When cubic CaTe(100) on top of cubic CeO$_{2}$(111) is calculated with r²SCAN+rVV10, the work of separation is 0.652 J/m², the shortest distance across is 2.31 Å and the interface dipole is 0.262 eV.
We ran r²SCAN+rVV10 on monoclinic BiSe$_{2}$(100) on top of orthorhombic CaB$_{2}$O$_{4}$(001) and found that its work of separation is 0.394 J/m², its shortest distance across is 2.39 Å and its interface dipole is 0.617 eV.
We ran r²SCAN+rVV10 on cubic YZn(111) on top of fcc Cu(111) and found that its work of separation is 2.90 J/m², its shortest distance across is 2.44 Å and its contact potential is -1.16 eV.
When bcc Li(100) on top of cubic V$_{3}$Sb(100) is calculated with r²SCAN+rVV10, the work of separation is 1.75 J/m², the shortest distance across is 2.69 Å and the contact potential is -0.599 eV.
We ran r²SCAN+rVV10 on L21 Co$_{2}$MnAl(111) on top of fcc Cu(111), fit 2 and found that its work of separation is 3.50 J/m², its shortest distance across is 2.28 Å and its contact potential is -0.860 eV.
When Fm-3m Al(111) on Pmmn Cu3Al(001), fit 2 is calculated with r²SCAN+rVV10, the work of separation is 2.63 J/m², the shortest distance across is 2.43 Å and the contact potential is -0.664 eV.
When cubic Ca$_{3}$SnO(100) on top of tetragonal NaMgAs(001) is calculated with r²SCAN+rVV10, the work of separation is 0.962 J/m², the shortest distance across is 2.20 Å and the interface dipole is -0.0817 eV.
We ran r²SCAN+rVV10 on cubic GaSb(110) on top of cubic ZrO$_{2}$(110) and found that its work of separation is 0.898 J/m², its shortest distance across is 1.84 Å and its interface dipole is 1.57 eV.